La2Ir3ZnAs4 (P-4m2) | r2SCAN meta-GGA | N(E_F) including spin-orbit coupling 0.38 per eV per atom
Pd2Pt3In (Fddd) | r2SCAN meta-GGA | N(E_F) including spin-orbit coupling 0.69 per eV per atom
V2PtSe7 (C2/m) | r2SCAN+rVV10 | N(E_F) including spin-orbit coupling 0.16 per eV per atom
Sn6MgSr (Amm2) | r2SCAN meta-GGA | N(E_F) including spin-orbit coupling 0.42 per eV per atom
Sc3GeTe2 (C2/c) | r2SCAN meta-GGA | N(E_F) including spin-orbit coupling 0.40 per eV per atom
V2Pd5Pt5 (C2/m) | r2SCAN meta-GGA | N(E_F) including spin-orbit coupling 0.98 per eV per atom
CoTa2Ti2 (I4/mmm) | r2SCAN meta-GGA | N(E_F) including spin-orbit coupling 1.05 per eV per atom | cohesive energy with SOC 5.88 eV atom⁻¹
ZrCuRbTeS2 (Cmcm) | r2SCAN+rVV10 | N(E_F) including spin-orbit coupling 0.06 per eV per atom